Computed values

With r²SCAN+rVV10, we obtain for covellite CuS (space group P63/mmc, #194) a density of 4.80 g/cm³, an energy above competing phases of 8 meV/atom, a cohesive energy of 3.89 eV/atom and a states at Fermi level of 0.27 per eV per atom. When it is measured, the density is 4.6 g/cm³ (covellite) and the cohesive energy is 670.2 kJ/mol (298.15 K, atomisation enthalpy at 298 K).